r2SCAN+rVV10 predicts that the band of the Si-O stretch of OH bonded to Si (mixed with the Si-O stretch of O bonded to Ru and Si; the higher in wavenumber of 2 such; one mode per cell) at the reacting site after the step O-H* + O-Ru(EtCp)* → (O)2Ru* + EtCpH (earlier: Ru(EtCp)(dmpd) binds at O-H and loses dmpd as Hdmpd; dmpd = 2,4-dimethylpentadienyl) on SiO2 (amorphous, surface OH: 4.1 nm⁻²) (in-plane cell area of 1.5 nm²) (remark: one small patch, and a learned potential made the glass; the product may have lower forms) has a mean bond length ⟨r⟩ of the stretching bonds of 1.609 Å, a longitudinal Cartesian force constant between the bonded atoms of 30.1 eV/Å² and a participation of the named motion in the band of 66 %.